DFT results

[r2SCAN+rVV10] zero-bias junction of FE Hf0.5Zr0.5O2(001) (Pca2_1) with Ta-terminated TaN(111) on both sides, 8 cation planes thick, ordered alloy, rock-salt TaN strained to fit the film, abrupt single-domain model, polarization counted from cubic fluorite, with 1/2 O removed for each outermost cation at its top interface, polarized away from the top interface, at the interface that the polarization points toward (remark: not checked against measurements; an electrode reconstructed): areal density of Hf(film)–Ta(electrode) contacts = 15.1 per nm², shortest contact distance between film Hf and electrode Ta atoms = 2.92 Å, interatomic distance averaged over Hf(film)···Ta(electrode) contacts = 3.36 Å